Computed values

| Compound | Method | Remark | Upper-terrace surface diffusion activation energy, hop mechanism [eV] | Diffusion barrier for hopping along the lower step edge [eV] | Activation energy for hopping down over the step edge, starting at the upper edge [eV] | Step-edge (Ehrlich–Schwoebel) barrier for interlayer hopping, descent saddle minus terrace saddle [eV] | Exchange barrier for interlayer transport down the step, measured from the upper-edge site [eV] | ΔE_ES for the exchange mechanism, E_TS(descent) − E_TS(terrace) [eV] |
|---|---|---|---|---|---|---|---|---|
| single Co atom adsorbed at a close-packed step of Cu(100) | r2SCAN+rVV10 | this method missed its lab check on barriers | 0.630 | 0.385 | 0.998 | 0.454 | 0.581 | 0.037 |